| formula | symmetry | functional | result |
|---|---|---|---|
| BeGeN2 | No. 122 | G0W0@r2SCAN (with r2SCAN's spin-orbit coupling added) | theoretical spin-orbit-corrected G0W0 minimum direct gap 5.05 eV; theoretical G₀W₀+SOC gap difference E_g(direct) − E_g(fundamental) 0.07 eV |
| Rb2LiAlF6 | No. 25 | r2SCAN | total magnetic moment per atom 0.00 μB per atom |